DFT results

| Compound | Space group | Functional | Result |
|---|---|---|---|
| Sc6RhIr5 | Cmmm | r2SCAN | nearest neighbours (Sc–Ir) 2.78 Å; nearest neighbours (Sc–Rh) 2.78 Å |
| FrK2I3 | P-3m1 | r2SCAN+rVV10 | nearest neighbours (K–I) 3.53 Å; nearest neighbours (Fr–I) 3.86 Å |
| Ni2VSe4 | C2/m | r2SCAN | nearest neighbours (Ni–Se) 2.40 Å; nearest neighbours (V–Se) 2.53 Å |
| HfNi2Zn3 | P6/mmm | r2SCAN | nearest neighbours (Zn–Zn) 2.42 Å; nearest neighbours (Ni–Zn) 2.47 Å; nearest neighbours (Hf–Ni) 2.80 Å |
| Ca2Co | I4/mmm | r2SCAN | nearest neighbours (Ca–Co) 3.04 Å |
| V6MnAl | Amm2 | r2SCAN | nearest neighbours (V–V) 2.50 Å; nearest neighbours (V–Mn) 2.55 Å; nearest neighbours (V–Al) 2.59 Å |
| La7Rh17P12 | C2/m | r2SCAN | nearest neighbours (Rh–P) 2.24 Å; nearest neighbours (La–P) 2.99 Å |
| Ag6GaSn | P4/mmm | r2SCAN | nearest neighbours (Ag–Ag) 2.88 Å; nearest neighbours (Ag–Ga) 2.88 Å; nearest neighbours (Ag–Sn) 2.93 Å |
| alumina | Pm | r2SCAN | nearest neighbours (Al–O) 1.72 Å |
| Cu3Mn4O12 | Im-3 | r2SCAN+U | nearest neighbours (Cu–O) 1.85 Å; nearest neighbours (Mn–O) 1.90 Å |
| Nb2Fe21B6 | Fm-3m | r2SCAN | nearest neighbours (Fe–B) 2.11 Å; nearest neighbours (Fe–Fe) 2.37 Å; nearest neighbours (Nb–Fe) 2.50 Å |
| CePdSb2 | P4/nmm | r2SCAN | nearest neighbours (Pd–Sb) 2.70 Å; nearest neighbours (Sb–Sb) 3.17 Å; nearest neighbours (Ce–Sb) 3.31 Å |
| Ho3Mn3Ga2Si | P-62m | r2SCAN | nearest neighbours (Mn–Si) 2.62 Å; nearest neighbours (Mn–Ga) 2.78 Å; nearest neighbours (Ho–Si) 2.94 Å |
| C4H5N3BrCl | P-1 | r2SCAN+rVV10 | nearest neighbours (H–N) 1.01 Å; nearest neighbours (C–H) 1.08 Å; nearest neighbours (C–N) 1.32 Å; nearest neighbours (C–C) 1.37 Å; nearest neighbours (C–Br) 1.88 Å; nearest neighbours (H–Cl) 1.95 Å |
| CeOsSi | P4/nmm | r2SCAN | nearest neighbours (Os–Si) 2.44 Å; nearest neighbours (Ce–Os) 3.04 Å |
| Ba3Sr3Sb2As4 | P-62m | r2SCAN+rVV10 | nearest neighbours (As–As) 2.54 Å; nearest neighbours (Sb–Sb) 2.88 Å; nearest neighbours (Sr–As) 3.17 Å; nearest neighbours (Ba–As) 3.40 Å |